{"formula": "HfTiCN", "sg": "I41md", "xc": "GGA-PBEsol", "ΔH_f [eV atom⁻¹]": -1.44}